Within HSE06, the N_Si–V_Si pair in diamond cubic elemental silicon (Fd-3m) (lowest-energy configuration for each charge state) (remark: it may have changed its form) is found to have a charge transition level ε(+1/0) relative to the VBM at -2% biaxial strain in the (001) plane, most favorable defect orientation of 0.002 eV and a Fermi level above EV at which the stable charge state changes between +1 and 0, for the lowest-energy defect orientation at -1% strain under uniaxial stress along [110] of 0.073 eV.